| compound | space group | functional | current spin polarization along the optimal direction [%] | maximum altermagnetic spin splitting [eV] | average AM spin splitting [eV] | energy by which the lowest altermagnetic ordering is favored over its best non-AM competitor [meV per magnetic atom] |
|---|---|---|---|---|---|---|
| V(PO4)(OH) | C2/c | r2SCAN | 0.0 | 0.00 | 0.000 | -3.1 |